Computed values

* Si₂CGe(11-20) surface (P3m1, no. 156), 5.2-Å-thick slab: PBEsol mean nearest-neighbor separation 1.989 angstrom, slab thickness between the outermost nuclei 4.748 angstrom, shortest nearest-neighbor distance 1.802 angstrom
* GeSiN2O (Cm), (010) surface, 4.5 Å film: PBE mean nearest-neighbor separation 1.703 angstrom, slab thickness between the outermost nuclei 4.286 angstrom, shortest nearest-neighbor distance 1.641 angstrom
* bcc Fe(111) surface (Im-3m, no. 229), 4.8-Å-thick slab: PBEsol mean nearest-neighbor separation 2.367 angstrom, slab thickness between the outermost nuclei 3.800 angstrom, shortest nearest-neighbor distance 2.332 angstrom
* ZrTiC2 (R-3m), (11-20) surface, 4.8 Å film: PBE mean nearest-neighbor separation 2.173 angstrom, slab thickness between the outermost nuclei 3.139 angstrom, shortest nearest-neighbor distance 2.132 angstrom
* CrB-type NiB(001) surface, 5.9-Å-thick slab: PBEsol mean nearest-neighbor separation 1.919 angstrom, slab thickness between the outermost nuclei 4.356 angstrom, shortest nearest-neighbor distance 1.786 angstrom
* rock-salt LuBi (Fm-3m), (001) surface, 9.2 Å film: r2SCAN mean nearest-neighbor separation 3.046 angstrom, slab thickness between the outermost nuclei 6.470 angstrom, shortest nearest-neighbor distance 2.981 angstrom
* Hf4ZrN5 (Immm), (010) surface, 6.8 Å film: r2SCAN mean nearest-neighbor separation 2.195 angstrom, slab thickness between the outermost nuclei 4.801 angstrom, shortest nearest-neighbor distance 2.126 angstrom
* Co4HfZrSi4 (C2/m), (010) surface, 7.4 Å film: PBEsol mean nearest-neighbor separation 2.322 angstrom, slab thickness between the outermost nuclei 5.896 angstrom, shortest nearest-neighbor distance 2.187 angstrom
* Zn2Sn2GeO8 (C2/m), (100) surface, 15.6 Å film: PBEsol mean nearest-neighbor separation 1.941 angstrom, slab thickness between the outermost nuclei 14.28 angstrom, shortest nearest-neighbor distance 1.874 angstrom
* IrCo(001) surface (C2/m, no. 12), 4.3-Å-thick slab: PBEsol mean nearest-neighbor separation 2.434 angstrom, slab thickness between the outermost nuclei 2.847 angstrom, shortest nearest-neighbor distance 2.434 angstrom
* ε-Ti2N (P42/mnm), (001) surface, 6.1 Å film: PBE mean nearest-neighbor separation 1.982 angstrom, slab thickness between the outermost nuclei 4.525 angstrom, shortest nearest-neighbor distance 1.894 angstrom
* CdI2-type VTe₂, 2D sheet, 1-layer slab: PBE+D3(BJ) mean nearest-neighbor separation 2.684 angstrom, vertical height h between the lowest and highest atoms 3.505 angstrom, a-axis lattice constant 3.522 angstrom
* InGa₂SbAs₂(11-20) surface (P3m1, no. 156), 4.3-Å-thick slab: PBE mean nearest-neighbor separation 2.510 angstrom, slab thickness between the outermost nuclei 2.939 angstrom, shortest nearest-neighbor distance 2.437 angstrom
* Mg₃Cd, (0001) surface slab, roughly 10 Å in thickness, outermost Cd sites occupied by Au: PBE mean nearest-neighbor separation 2.971 angstrom, vertical height h between the lowest and highest atoms 7.691 angstrom, nearest-neighbour separation between a substitutional atom and the host film 2.824 angstrom
* NiS₂(001) surface (Pnma, no. 62), 8.3-Å-thick slab: PBE mean nearest-neighbor separation 2.173 angstrom, slab thickness between the outermost nuclei 7.641 angstrom, shortest nearest-neighbor distance 2.052 angstrom
* TaNbGa₆(110) surface (Cmme, no. 67), 11.5-Å-thick slab: PBE mean nearest-neighbor separation 2.663 angstrom, slab thickness between the outermost nuclei 9.982 angstrom, shortest nearest-neighbor distance 2.605 angstrom